Compound  Symmetry  Case  Theory  Result
In3GaN4  Cm  -  HSE06  E_form 0.0 eV per atom
MnFe8  R-3  (11-26) surface plane  r2SCAN  E_surf 2.4 J/m^2
Hf4Al3  P6/mmm  -  the bands' velocities (r²SCAN, with PBEsol's spin-orbit correction)  ω_p (r2SCAN + SOC correction, if any) 3.39 eV
LiGaGe2Se6  Cc  -  HSEsol  cell volume per atom 26 Å^3/atom